First-principles data

Within HSE06, an isolated sheet of rhombohedral GeSb₂Se₄ (R3m, #160) (1 monolayer) is found to have a calculated band gap of 0.45 eV.
A (111)-oriented slab of ZnPt₃ (roughly 9 Å in thickness, outermost Zn sites occupied by Ga) was studied in revPBE, where its calculated band gap equals 0.00 eV.
Within HSE06@PBE, the (11-20) surface of Mg3P2 (P-3m1) (8.3 Å film) is found to have an ionization energy of 4.75 eV.
Within PBE+D3(BJ), Sb2InGaSe4Te2 (Cm) (remark: doubtful) is found to have a N(E) within ~0.4 eV of E_F of 0.268 states/eV per atom.
Within PBE, the (10-11) surface of CaAl2Si2-type BaCd2As2 (P-3m1) (3.5 Å film) is found to have an ionization energy of 3.91 eV.
Within PBEsol, Sb substituting for Si (site 1 of 2) in GeSi2N4 (P21/m) (12.5% Sb) (remark: doubtful) is found to have a volumetric strain based on volume per atom of 3.645 %.
Within HSE06, a sheet of InGaSTe (remark: doubtful) is found to have a CBM depth below vacuum of 4.18 eV.
Within r2SCAN, the neutral Co self-interstitial (Coᵢ) in tetragonal NiCoV₂Si₂ (P4̄m2, #115) (24-atom cell, μ_i = μ_i(pure element)) (remark: doubtful: it includes the strain energy of another functional's geometry) is found to have a defect formation enthalpy ΔH_f of 0.00 eV.
rhombohedral PbMgSeTe (R3m, #160) was studied in LDA, where its lowest optical phonon frequency at Γ (imaginary shown as negative) equals 69.59 cm^-1.
Within PBEsol, monoclinic BaLiB₃S₆ (Cc, #9) (remark: doubtful: it includes the strain energy of another functional's geometry) is found to have a ΔE_f of -0.92 eV atom⁻¹.
Within LDA, orthorhombic germanium(II) sulfide is found to have a calculated band gap of 1.00 eV. In experiments on it, the band gap is 1.7 eV (orthorhombic distorted rocksalt).
The (010) surface of IrCo5 (Cmmm) (10.5 Å film) was studied in PBEsol, where its N(E) within ~0.2 eV of E_F equals 1.496 states/eV per atom, its near-E_F spin polarization equals -33.27 % and its largest local magnetic moment (spin contribution) equals 1.760 μB.